Calculated properties

compound & symmetry & case & functional & remark & result \\
\hline
formation of CHCHCHC* and adsorbed atomic carbon from CCHCHCHC* on rhodium (111) precovered with N at an areal density of 4.0 at./nm² & - & 1.01 nm² cell & harmonic transition-state theory on optB88-vdW//rev-vdW-DF2 & the same calculation in rev-vdW-DF2 missed its lab check on clean surfaces' barriers & log₁₀ of the forward rate constant k_f (s⁻¹) at 200 °C -6.4; log₁₀ of the forward rate constant k_f (s⁻¹) at 300 °C -3.1; log₁₀ of the forward rate constant k_f (s⁻¹) at 400 °C -0.7 \\
methyl-terminated amorphous SiO2 with residual OH (2.8 Si-CH3 and 1.4 OH per nm²), a model of SiOCH & - & reaction O-H* + Ru(tmm)(CO)3 → O-Ru(CO)3(tmm·H)* (Ru(tmm)(CO)3 = tricarbonyl(trimethylenemethane)ruthenium) at a full inhibitor layer of butyltrihydroxysilane (bound by Si(nBu)(OH)3 → SiC4H11O3* + H*; 2.8 per nm²), 1.45 nm² cell, gas at 10 Pa & transition-state theory on HSE06-D3(BJ)//r2SCAN+rVV10 & not checked against measurements; from a constrained structure, not a true saddle; one patch of a glass that a learned potential made; the slab may have a lower form; the true top may be higher; with estimated vibrations & log10 of the surface reaction rate constant relative to the adsorbed state, k in s⁻¹, T = 250 °C -9.4 \\
hexagonal GaAs & No. 186 & embedded four-layer slab with cubic stacking on (0001), both faces together & PBEsol on r2SCAN geometries & not checked against measurements & fault energy per unit area -102 mJ/m² \\
low-density non-crystalline InGaZnO4 (mass density 5.53 g/cm³) & - & In atom (neighbours O at 2.10, 2.13, 2.13, 2.14 and 2.18 Å; nearest metal Zn at 2.96 Å; 5.89 Å from the defect) at an O vacancy holding one H (charge 0; as H on metal; the missing O was bonded to 2 In and 1 Ga; nearest metals Ga at 1.7 Å, In at 2.6 Å, Ga at 2.9 Å, Zn at 3.2 Å and Ga at 3.5 Å) & HSE06 on r2SCAN geometries & not checked against measurements; a learned potential made the glass; it may ionize in a larger cell; this method's Ga and In couplings were 30 to 70% too small in two measured radicals; the isotropic part lacks core polarization; this form is never the stable one in HSE06 & isotropic hyperfine constant A_iso of ¹¹⁵In 229 MHz; principal ¹¹⁵In hyperfine coupling constant of least magnitude 227 MHz; intermediate-magnitude principal value of the ¹¹⁵In hyperfine tensor 228 MHz; A_max(¹¹⁵In) (hyperfine principal value of largest magnitude) 230 MHz \\
bare Cu(111) slab & - & reaction Si(nPr)(OMe)3 → Si(nPr)(OMe)2* + OMe* (Si(nPr)(OMe)3 = trimethoxy(propyl)silane), 1.48 nm² cell & r2SCAN+rVV10 & - & Bader net atomic charge of the reacting Si at the saddle point 2.49 e; Bader net atomic charge of the reacting O at the saddle point -1.18 e \\
gas-phase dissociative electron attachment e⁻ + SnH3(NMe2) → SnH3⁻ + NMe2 & - & - & ωB97M-V//ωB97X-D3(BJ) & not checked against measurements & thermochemical threshold E_th(0 K) 0.65 eV \\
bare NiAl (110) substrate & - & surface Ni atom (bonded to 6 Al and 3 Ni, and to S of the adsorbate; 0.2 Å below the adsorbate-free surface's top heavy atom) beside reacted SOCl2 (split into OS (on Al and Ni) and 2 × Cl (on Al and Ni)), coverage 1.08 per nm² & PBEsol ΔSCF on r2SCAN+rVV10 geometries & its lab check passed, but had no case like this; other products may be lower & Ni 2p3/2 core-level binding energy (CLBE, Fermi-level reference, aligned to one measured peak) 852.92 eV; nickel 2p3/2 core-electron binding energy shift (ΔCEBE) from the same level in the substrate 0.05 eV \\
H at an asymmetric GB (Σ75, misorientation angle 52.2°, planes (3 -4 0)/(2 -11 10)) in Mo (bcc) & - & lowest arrangement found, 1.34 solute atoms per nm² & r²SCAN & - & minimum H-Mo distance 1.93 angstrom; avg. Bader charge (H solutes) -0.46 e; average Voronoi volume per H solute atom 11.2 Å3 \\
As_Si substitutional defect at the coincidence-site interface of tetragonal-phase MoSi2(110) and Ti-terminated TiN(111) & - & one solute atom per 0.71 nm², matched at 4:9 surface cells, rotated by 0.1°, TiN strained by 0.9% and 0.6% & r²SCAN & not checked against measurements; an idealized interface, with no sites tried inside the TiN; the conductor would break within itself first & surface segregation energy of a substitutional solute from bulk MoSi2 onto the MoSi2 fracture surface (< 0 when bound) -0.90 eV \\
reaction Cu(cod)* → Cu(cyclo[CCH2CH2CHCHCH2CH2CH])* + H* on Al-terminated θ-CuAl2(001) & - & cod: 1,5-cyclooctadiene & RPBE//rev-vdW-DF2 & - & reaction barrier measured from the adsorbed reactant 1.21 eV \\
decomposition of SiH3Cl* to SiH2Cl* + H* over silicon-terminated tetragonal MoSi2(112) with preadsorbed fluorine (14.5 atoms/nm²) & - & 1.24 nm² cell & harmonic transition-state theory on RPBE//rev-vdW-DF2 & the layer has a lower arrangement that the search missed; the surface itself rearranges; the layer rearranges into a higher form than its reference, and a lower one may exist; may include a further rebuilding of the surface & log10 of the reactive sticking probability at 300 °C, assuming no blocking by the layer -22.2 \\
RbHg2 & Imma & r2SCAN structure, axes a < b < c & LAK + Boltzmann transport with a constant relaxation time & the same calculation in r2SCAN missed its lab check on Hall coefficients for a constant mean free path & ordinary low-field Hall coefficient R_H for B ∥ a at 295 K (negative for electrons) -5.78 ×10⁻¹⁰ m³/C; ordinary low-field Hall coefficient R_H for B ∥ b at 295 K (negative for electrons) -8.10 ×10⁻¹⁰ m³/C; ordinary weak-field Hall coefficient at 295 K with the field along the c axis (negative for electron-like carriers) -3.83 ×10⁻¹⁰ m³/C; orientation-averaged normal Hall coefficient at 295 K (low field, negative for n-type conduction) -5.90 ×10⁻¹⁰ m³/C \\
asymmetric 27.8° grain boundary (2 -8 7)/(-10 4 1) (Σ13) in fluorite PtAl2 & - & - & LAK + Landauer transport & the same calculation in r2SCAN missed its lab check on pure metals' clean boundaries; may depend on the cell's size & specific resistance (resistance × area) 0.988 fΩ m²; ⟨R⟩ for electrons impinging from the (2 -8 7) grain 46.9 %; ⟨R⟩ for electrons impinging from the (-10 4 1) grain 47.7 %; Landauer conductance divided by cross-sectional area 0.4789 ×10¹⁵ S/m² \\
gaseous GaMe3(CO) & - & name: carbonyltrimethylgallium & ωB97M-V without VV10//ωB97X-D3(BJ) & not checked against measurements & static electronic polarizability (α_xx + α_yy + α_zz)/3 12.3 Å3 \\
amorphous gallium-zinc oxide (2:1 Ga:Zn) & - & Ga atom (neighbours O at 1.90, 1.90, 1.90 and 1.99 Å; nearest metal Zn at 2.85 Å; 1.7 Å from the defect) with the most spin in its sphere at an O vacancy (charge +1; the missing O was bonded to 2 Ga and 1 Zn; nearest metals Zn at 1.6 Å, Ga at 1.7 Å, Ga at 3.1 Å, Ga at 3.3 Å and Ga at 3.3 Å) & HSE06 on r2SCAN geometries & a learned potential made the glass; this form is never the stable one in HSE06 & s-orbital spin population in the atom's PAW sphere 0.073 electrons; spin-up minus spin-down p occupancy of the atom's PAW sphere 0.077 electrons; spin-up minus spin-down d occupation in the atom's PAW sphere 0.017 electrons \\
non-crystalline Si3N4 with 4.3 surface NH2 and 4.3 surface NH per square nanometer & - & reaction N-H* + Ru(tmm)(CO)3 → N-Ru(CO)3(tmm·H)* (Ru(tmm)(CO)3 = tricarbonyl(trimethylenemethane)ruthenium) at a full inhibitor layer of trichloro(propyl)silane (bound by Si(nPr)Cl3 + H* → SiC3H7Cl2* + HCl; 2.6 per nm²), less one molecule per cell,, 1.16 nm² cell & optB88-vdW//r2SCAN+rVV10 & not checked against measurements; from a constrained structure, not a true saddle; its edge-sharing tetrahedra may be unusually reactive; one patch of a glass that a learned potential made; the slab has a lower form; the true top may be higher & E_TS − E(separated reactants) 0.91 eV; activation barrier from the adsorbed state 1.57 eV; ΔE_TS, inhibited minus uninhibited surface, each at its best site 0.78 eV \\
gaseous InH3(AsH3)⁻ & - & doublet, anion of: (arsine)trihydridoindium & ωB97X-D3(BJ) & - & distance from central In to ligand H 1.771 angstrom; interatomic distance d(In-As) 2.843 angstrom; θ_min(As–In–H) 104 deg; θ_max(As–In–H) 110 deg; H–In–H valence angle 113 deg \\
Si36N22C28H54 model of a-SiCN:H at 39 at% H & - & reaction Si-C + H2 → Si-H + H-C of one molecule with one Si-C bond, at one 1.92 Å bond picked for a low transition state, with the attacked Si bonded to 2 N and 2 C, and the leaving C to 1 H and 3 Si at angles of 93°, 102° and 146° to the bond & rev-vdW-DF2 on r2SCAN+rVV10 geometries & the same calculation in r2SCAN+rVV10 missed its lab check on reaction energies; the glass is a bond-switching model & energy change on reaction, starting from the free gas and the gas-free glass (negative when favoured) -0.15 eV \\
Mo⁺ + C6H6 + 2e⁻ product channel in the electron ionization of gas-phase Mo(C6H6) & - & - & PBE0-D3(BJ)//ωB97X-D3(BJ) & not checked against measurements & thermochemical threshold E_th(0 K) 8.13 eV \\
a-SiC:H with 42 at.% H (modeled as Si40C44H60) & - & reaction Si-Si + H2 → Si-H + H-Si of one molecule with one Si-Si bond, at one 2.4 Å bond picked for a low transition state, with the attacked Si bonded to 3 C and 1 Si, and the leaving Si to 3 C and 1 Si at angles of 96°, 101° and 118° to the bond, in the product & r2SCAN+rVV10 & the glass is a bond-switching model & Bader charge on Si at the site of attack 2.77 e; Bader charge q(Si) of the leaving atom 2.70 e; Bader charge of the molecule's attacking hydrogen -0.69 e; q_Bader(transferred H) -0.68 e \\
heavily doped GaAs (F-43m) with 3.7% substitution of Ga by Be ([Be] = 8.1×10²⁰ cm⁻³) & - & periodic array of neutral dopants, at the undoped r2SCAN lattice, no spin-orbit coupling & LAK on r2SCAN geometries & not checked against measurements & distance of E_F below the VB edge 0.243 eV; distance of the Fermi level below the bottom of the conduction band 1.666 eV \\
bare Ru(0001) slab & - & reaction Ta(NMe2)5 → C10H29N5Ta* + H* (by C-H scission; Ta(NMe2)5 = pentakis(dimethylamido)tantalum) at a full inhibitor layer of acetic acid (bound by AcOH → C2H3O2* + ½ H2; 7.6 per nm²), less one molecule per cell,, 1.57 nm² cell, gas at 10 Pa & transition-state theory on r2SCAN+rVV10 & not checked against measurements; a product has no bond to the surface, and might desorb; assumes that the H is carried off; with estimated vibrations & log10(r_net / s⁻¹) per site at 150 °C, competing reactions neglected -19.2; log10(r_net / s⁻¹) per site at 250 °C, competing reactions neglected -16.8; log10(r_net / s⁻¹) per site at 350 °C, competing reactions neglected -15.1 \\
SiH(CH3)3 + SiH4 → CH3SiH(CH3)SiH3 + CH4 (silylation, gas phase) & - & - & CCSD(T)//ωB97X-D3(BJ) & not checked against measurements & enthalpy of reaction at 298 K 4.2 kJ/mol \\
aqueous-phase ligand exchange [Cu(H2O)4]⁺ + C5HF6O2⁻ → [Cu(C5HF6O2)(H2O)2] + 2 H2O & - & ligand, in any protonation state: hexafluoroacetylacetonate & LC-ωPBE-D3(BJ)/SMD//B3LYP-D4 with no outer waters & the same calculation in ωB97M-V/SMD missed its lab check; the method's mean absolute error on like measurements is 8.8 log units & log K for binding at 25 °C 4.8 \\
tetragonal HfSiO4 & No. 141 & Al incorporated on the Si sublattice (Al_{Si}) & DD-RSH-CAM & a lower state may be missing; this method missed its lab check & (0/−) acceptor level above the valence band 1.96 eV; (0/−) acceptor level below the conduction band 6.90 eV \\
gaseous CHFBr⁻ & - & singlet, anion of: bromofluoromethyl radical & ωB97X-D3(BJ) & - & stockholder (Hirshfeld) charge on C -0.32 e; stockholder (Hirshfeld) charge on H -0.03 e; stockholder (Hirshfeld) charge on F -0.21 e; stockholder (Hirshfeld) charge on Br -0.44 e \\
the gas-phase reaction Si(CH3)3(N(CH3)2) + Si(NH2)(OSiH3)3 → Si(CH3)3(NH2) + Si(OSiH3)3(N(CH3)2) & - & second reactant: a molecular model of an amino group on oxide; surface modeled: silicon oxynitride & transition-state theory with Eckart tunneling on r2SCAN-D4//ωB97X-D3(BJ) & not checked against measurements; part of the path wasn't followed, so the barrier may be higher & log10(k_∞/cm³ molecule⁻¹ s⁻¹) at 100 °C -32.1; log10(k_∞/cm³ molecule⁻¹ s⁻¹) at 200 °C -29.4; log10(k_∞/cm³ molecule⁻¹ s⁻¹) at 300 °C -27.7; log10(k_∞/cm³ molecule⁻¹ s⁻¹) at 400 °C -26.4 \\
[B(HO2)(OH)2] in aqueous solution & - & trigonal planar, singlet, ligand bound by 1 O, protonated at O; ligand, in any protonation state: peroxide & ωB97M-V/SMD//B3LYP-D4 with no outer waters & - & IAO charge on B 1.01 e; HO2 ligand charge (IAO) -0.38 e; mean IAO partial charge on the OH ligands -0.32 e; highest IAO charge on any H atom 0.437 e \\
isolated neutral Cs–Ta diatomic system & - & lowest electronic state found, the interaction energy over the bare nuclei's repulsion & scalar-relativistic r2SCAN & not checked against measurements; lacks spin-orbit coupling, which matters here & screening function at an interatomic distance of 1.2 Å 0.00288; screening function at an interatomic distance of 1.3 Å 0.00212; screening function at an interatomic distance of 1.4 Å 0.00155; screening function at an interatomic distance of 1.5 Å 0.00112; screening function at an interatomic distance of 1.6 Å 0.000801; screening function at an interatomic distance of 1.8 Å 0.000401 \\
Nb-substituted 2H-WSe2 (P63/mmc, 4.17% of W replaced, N_Nb = 6.7×10²⁰ cm⁻³) & - & bulk layered crystal, periodic array of neutral dopants, at the undoped r2SCAN+rVV10 lattice, no spin-orbit coupling & TASK on r2SCAN+rVV10 geometries & not checked against measurements; the sampled k-points may miss some valleys & hole Fermi energy (E_v − E_F) with the acceptors replaced by host atoms and their holes compensated by jellium 0.300 eV \\
CH3CH(CH3)NCHCNCH(CH3)CH3 adsorbed on Co/Si-terminated CoSi(100) & - & - & r2SCAN+rVV10//rev-vdW-DF2 & the same calculation in rev-vdW-DF2 missed its lab check; the slab's lower magnetic state isn't used & formation energy E_f with respect to gaseous CH4, NH3 and H2 6.23 eV \\
amorphous Al2O3 with 7.2 OH per nm² & - & reaction C2H3O2* + H2O → AcOH + OH* at a full inhibitor layer of acetic acid (bound by AcOH + OH* → C2H3O2* + H2O; 5.4 per nm²), 1.11 nm² cell, gas at 10 Pa & transition-state theory on HSE06-D3(BJ)//r2SCAN+rVV10 & r2SCAN+rVV10 missed its lab check on layers' densities and losses; a higher saddle may lie on the way; one patch of a glass that a learned potential made; the loss may only thin the layer; the slab has a lower form; the top comes before the co-reactant splits; with estimated vibrations & log10(r_net / s⁻¹) per site at 150 °C, competing reactions neglected -6.9; log10(r_net / s⁻¹) per site at 250 °C, competing reactions neglected -5.0; log10(r_net / s⁻¹) per site at 350 °C, competing reactions neglected -4.1; log10(r_net / s⁻¹) per site at 450 °C, competing reactions neglected -3.5 \\